Calculated properties

1. amorphous InGaZnO4 quenched at 3 K/ps, In atom (neighbours O at 2.08, 2.22, 2.29, 2.38 and 2.39 Å; H at 1.79 Å; nearest metal Ga at 3.02 Å; 1.79 Å from the defect) at interstitial H (charge -1; as H on metal; nearest metals In at 1.8 Å, Ga at 2.1 Å, Ga at 2.6 Å, Ga at 2.8 Å and Ga at 2.8 Å): HSE06 ΔSCF on r2SCAN geometries (remark: not checked against measurements; a learned potential made the glass; usually not the lowest form at this charge; includes a lasting rearrangement of the glass; without the cell's charged background, about 0.2 eV higher per unit of positive charge) In 3d core-level binding energy shift relative to the In average in the defect-free film 0.04 eV